Within PET-OMat-S (machine-learned potential), monoclinic La2Mn2CGa2 (space group C2/m) (remark: without LO-TO splitting) is found to have a highest-frequency Γ mode without LO–TO splitting of 586 1/cm. Within DFT-LDA, tetragonal LaCoSn (space group P4/nmm) (remark: without LO-TO splitting) is found to have a highest-frequency Γ mode without LO–TO splitting of 202 1/cm. FeCoNi5 (space group Imm2) was studied in SevenNet-0 (machine-learned potential) (remark: without LO-TO splitting), where its highest-frequency Γ mode without LO–TO splitting equals 276 1/cm. Within SevenNet-l3i5 (machine-learned potential), tetragonal YIrInGa4 (space group P4/mmm) (remark: without LO-TO splitting) is found to have a highest-frequency Γ mode without LO–TO splitting of 208 1/cm. Sr2ZnO2I2 (space group C2/m) was studied in MACE-MPA-0 (machine-learned potential) (remark: without LO-TO splitting), where its highest-frequency Γ mode without LO–TO splitting equals 633 1/cm. Within PET-OMat-S (machine-learned potential), tetragonal MnCo2Pt9 (space group P4/mmm) (remark: without LO-TO splitting) is found to have a highest-frequency Γ mode without LO–TO splitting of 196 1/cm. rhombohedral TmInTe2 (space group R-3m) was studied in MACE-MPA-0 (machine-learned potential) (remark: without LO-TO splitting), where its highest-frequency Γ mode without LO–TO splitting equals 137 1/cm. monoclinic Pd5Zn (space group C2/m) was studied in DFT (PBEsol) (remark: without LO-TO splitting), where its highest-frequency Γ mode without LO–TO splitting equals 236 1/cm.